Computed values

formula	space group	case	functional	remark	result
bixbyite Y2O3	-	substitutional Ba on the Y site (BaY), position 8a, x/a = 0, y/b = 0, z/c = 0	r²SCAN with HSE06 band edges	further charges may be stable	emission width at 300 K (electron capture at charge 0) 0.67 eV
orthorhombic ZnSiAsP	I212121, orthorhombic	Si-on-Zn antisite defect (SiZn)	r²SCAN with HSE06 band edges	-	emission width at 300 K (hole capture at charge +1) 0.31 eV